First-principles data

compound & space group & system & functional & remark & initial-state As 3d core-level shift ΔE$_{B}$ with respect to the perfect crystal for the atom at 3.1 Å from the defect centre [eV] & mean initial-state As 3d binding energy shift of 2 atoms at 3.3 Å from the defect centre, relative to the pristine crystal [eV] & mean initial-state As 3d binding energy shift of 2 atoms at 3.8 Å from the defect centre, relative to the pristine crystal [eV] & mean initial-state As 3d binding energy shift of 2 atoms at 4.0 Å from the defect centre, relative to the pristine crystal [eV] & mean initial-state As 3d binding energy shift of 2 atoms at 4.6 Å from the defect centre, relative to the pristine crystal [eV] & initial-state As 3d core-level shift ΔE$_{B}$ with respect to the perfect crystal for the atom at 5.0 Å from the defect centre [eV] \\
\hline
zinc-blende GaAs & F-43m & Mg on Ga's site next to O on As's site, charge 0 & r2SCAN & such values missed their lab check; one k-point can split like atoms by about 0.3 eV & -0.57 & -0.47 & -0.04 & 0.05 & 0.08 & 0.25 \\